Crystal & Symmetry & Theory & C11 [GPa] & C12 [GPa] & C13 [GPa] & C33 [GPa] & C44 [GPa] & C66 [GPa] \\
\hline
Sc-Zr-Rh compound ScZr$_2$Rh$_3$ & P4/mmm & DFT-r2SCAN & 171 & 154 & 152 & 186 & 47.5 & 46.6 \\